We ran rev-vdW-DF2 on TaI adsorbed on Si-terminated TaSi2(10-12) precovered with 15.7 Si per nm² (1.53 nm² cell) (remark: the surface itself rearranges; the layer rearranges into a lower form than its reference; the layer is metastable) and found that its shortest bond from adsorbate Ta to surface Si is 2.51 Å, its shortest bond from adsorbate Ta to surface Ta is 3.15 Å and its Ta-I bond length within the adsorbate is 2.71 Å.